Simulation summary

| Compound | Symmetry | System | Theory | Remark | Formation energy [eV] |
|---|---|---|---|---|---|
| tetragonal Cu2CaSr2 | P4/mbm, #127 | neutral Cu vacancy defect (VCu), vs. pure elements, 30 atoms/cell | SOGGA | doubtful: it includes the strain energy of another functional's geometry | 0.14 |
| tetragonal Ti3HfC2N2 | P4/mmm, #123 | neutral C-on-N antisite (CN) (next to 6 Ti), vs. pure elements, 32 atoms/cell | r2SCAN meta-GGA | - | 1.62 |
| GaAl2PSb2 | P1 | neutral Al vacancy (site 4 of 4), 24-atom cell, from the pure elements | r2SCAN meta-GGA | doubtful | 3.04 |
| rhombohedral In2TeSe | R-3m, #166 | neutral Te-on-In antisite (TeIn), vs. pure elements, 28 atoms/cell | DFT (PBEsol) | - | 0.91 |